wurtzite MgSe (space group No. 186), -4.5% biaxial strain in (10-10), no Poisson relaxation / PBEsol+D3(BJ)+SOC (remark: without LO-TO splitting) / top zone-centre optical mode 341 cm⁻¹
tetragonal TaNb7 (space group No. 123) / GFN1-xTB (tight binding) (remark: without LO-TO splitting) / top zone-centre optical mode 167 cm⁻¹